DFT results

Within scalar-relativistic r2SCAN, an isolated neutral Rb–Ta atom pair (lowest electronic state found, the interaction energy over the bare nuclei's repulsion) (remark: not checked against measurements) is found to have a screening function of the repulsive pair potential at 0.8 Å of 0.0116, a screening function of the repulsive pair potential at 0.9 Å of 0.00812 and a screening function of the repulsive pair potential at 1 Å of 0.00576. Within scalar-relativistic r2SCAN, an isolated neutral P–Ag atom pair (lowest electronic state found, the interaction energy over the bare nuclei's repulsion) (remark: not checked against measurements) is found to have a screening function of the repulsive pair potential at 0.25 Å of 0.188, a screening function of the repulsive pair potential at 0.3 Å of 0.149, a screening function of the repulsive pair potential at 0.35 Å of 0.121, a screening function of the repulsive pair potential at 0.4 Å of 0.0972, a screening function of the repulsive pair potential at 0.45 Å of 0.0783 and a screening function of the repulsive pair potential at 0.5 Å of 0.0640.